Calculated properties

crystal & space group & case & functional & remark & defect formation energy [eV] \\
\hline
InAl2BP4 & R3m & neutral O interstitial, 32-atom cell, from the pure elements & LDA & doubtful: it includes the strain energy of another functional's geometry & -4.14 \\
Ge$_{11}$Sn & R3, #146 & neutral Ge$_{Sn}$ defect, Sn-rich case, periodic cell with 48 atoms & r2SCAN & - & -0.20 \\
bismuth(III) sulfide & P$\bar{1}$, #2 & neutral V$_{S}$ defect (2-fold site), Bi-rich case, periodic cell with 30 atoms & BLYP+D3 & doubtful: it includes the strain energy of another functional's geometry & 0.85 \\
Al$_{4}$Ge$_{2}$La$_{2}$Rh & C2/m, #12 & neutral H$_{i}$ defect, 36-atom simulation cell, with respect to the elemental phases & PBEsol & - & -0.70 \\
Cu$_{7}$Ni$_{5}$ & Pmm2, #25 & neutral V$_{Ni}$ defect (site 2 of 5), Ni-rich case, periodic cell with 48 atoms & MACE-MPA-0 (machine-learned potential) & - & 1.15 \\
BaSi2-type strontium digermanide & - & neutral V$_{Ge}$ defect (site 3 of 3), Ge-rich case, periodic cell with 24 atoms & r2SCAN & - & 1.42 \\
Cl$_{5}$Fr$_{2}$MoO & I4mm, #107 & neutral Cl$_{i}$ defect, 36-atom simulation cell, with respect to the elemental phases & r2SCAN & - & 1.17 \\
Mg2La3In4 & C2/m & neutral Mg-on-In antisite (3-fold site), 36-atom cell, from the pure elements & optPBE-vdW & doubtful: it includes the strain energy of another functional's geometry & 0.90 \\
AsMgRu & Pnma, #62 & neutral Mg$_{Ru}$ defect, 24-atom simulation cell, with respect to the elemental phases & PBEsol & - & 0.83 \\
ordered Sn$_{0.2}$Ge$_{0.6}$Si$_{0.2}$ & Imm2, #44 & neutral Si$_{Ge}$ defect (site 3 of 6), 30-atom simulation cell, with respect to the elemental phases & HSE06 & doubtful: it includes the strain energy of another functional's geometry & 0.12 \\
As$_{3}$CsMg$_{2}$Zn$_{2}$ & P$\bar{4}$m2, #115 & neutral V$_{Mg}$ defect, 32-atom simulation cell, with respect to the elemental phases & r2SCAN+D3(BJ)-ATM & - & 2.85 \\
CrNb$_{3}$ & Fm$\bar{3}$m, #225 & neutral V$_{Nb}$ defect (next to 4 Cr and 4 Nb), Nb-rich case, periodic cell with 32 atoms & LDA & doubtful: it includes the strain energy of another functional's geometry & 3.78 \\
WZn$_{6}$ & Fm$\bar{3}$m, #225 & neutral V$_{W}$ defect, Zn-rich case, periodic cell with 28 atoms & PBEsol & - & 2.36 \\
Ir$_{2}$NiSc$_{3}$Sn$_{3}$ & P31m, #157 & neutral Sc$_{Ir}$ defect, 27-atom simulation cell, with respect to the elemental phases & LAK & doubtful: it includes the strain energy of another functional's geometry & 2.97 \\
Cd$_{5}$MgS$_{2}$Te$_{4}$ & P1, #1 & neutral Mg$_{Cd}$ defect (site 3 of 5), 24-atom simulation cell, with respect to the elemental phases & LAK & doubtful: it includes the strain energy of another functional's geometry & -0.98 \\
In4Ga2As5Sb & P1 & neutral In vacancy (site 1 of 4), 24-atom cell, from the pure elements & PBEsol & doubtful & 3.02 \\
Mg$_{5}$Ni & P$\bar{6}$2m, #189 & neutral V$_{Mg}$ defect (next to 10 Mg and 2 Ni), Ni-rich case, periodic cell with 36 atoms & MACE-MPA-0 (machine-learned potential) & - & 0.57 \\
In3Ga5As8 & Fmm2 & neutral As vacancy (next to 4 Ga), 32-atom cell, from the pure elements & r2SCAN+D3(BJ)-ATM+SOC & doubtful: it includes the strain energy of another functional's geometry & 3.65 \\
AlAs$_{6}$In$_{5}$ & P31m, #157 & neutral V$_{As}$ defect (site 3 of 3), 36-atom simulation cell, with respect to the elemental phases & MS-PBEl & doubtful: it includes the strain energy of another functional's geometry & 2.34 \\
Ca3Pt4Si2 & C2/m & neutral Pt vacancy (9-fold site), 27-atom cell, from the pure elements & PBEsol & - & 1.71 \\
MoNb$_{2}$Se$_{10}$Ta$_{2}$ & R3m, #160 & neutral V$_{Ta}$ defect (site 2 of 2), 45-atom simulation cell, with respect to the elemental phases & r2SCAN+D3(BJ)-ATM & doubtful: it includes the strain energy of another functional's geometry & 4.58 \\
Cd$_{2}$HgSe$_{3}$ & Cm, #8 & neutral Cu$_{i}$ defect, 30-atom simulation cell, with respect to the elemental phases & r2SCAN & - & 1.54 \\
ordered Zr$_{0.25}$Ti$_{0.75}$Fe & P4/mmm, #123 & neutral V$_{Ti}$ defect (site 3 of 3), 32-atom simulation cell, with respect to the elemental phases & r2SCAN-L & doubtful: it includes the strain energy of another functional's geometry & 4.13 \\
CoLa$_{2}$Ru$_{3}$ & R$\bar{3}$m, #166 & neutral Ru$_{La}$ defect, 24-atom simulation cell, with respect to the elemental phases & r2SCAN & doubtful: it includes the strain energy of another functional's geometry & 2.54 \\